Formula  Space group  Theory  Result
Y3Ir2Si3  Cmcm  r²SCAN  λ at the reflectance dip 480 nm; dip reflectivity R_dip 40 %
K2Na2OsO6  C2/m  r²SCAN  conduction-band effective mass 1.90 mₑ
Co₂SnZr₆  Immm  r²SCAN  worst-axis resistivity scaling figure of merit ρ0 × λ 27.2 ×10⁻¹⁶ Ω m²; spin polarization of the current 20 %
AsNbSc  Pnma  r²SCAN  electronic DOS at the Fermi energy 0.41 per eV per atom
PSc₆Se₃Si₂  C2/m  r²SCAN  mean imaginary part of the interband dielectric function from 800 to 2500 nm 9.4
Pb₄Zr₃TiO₁₂ (PZT 75/25)  I4mm  r²SCAN  average QTAIM charge of Pb 1.39 e; average QTAIM charge of Zr 2.64 e; average QTAIM charge of Ti 2.31 e; average QTAIM charge of O -1.32 e
Ge₄IrRh₃Y₂  P4̄m2  r²SCAN  4s-projected electron count per Ge site in the occupied bands 1.3; Ge 4s-band center vs. EF (occupied states) -9.88 eV; 4p-projected electron count per Ge site in the occupied bands 2.9; Ge 4p-band center vs. EF (occupied states) -4.18 eV
Cl₄FeNa₂  Pbam  r2SCAN+U  hydrostatic pressure coefficient of the energy gap -17.7 meV/GPa; theoretical bandgap volume deformation potential αV 0.55 eV; theoretical direct band gap deformation potential ∂Eg,dir/∂ln V 0.48 eV; volume scaling exponent of the magnetic moment 0.01; bulk modulus under hydrostatic loading 31.2 GPa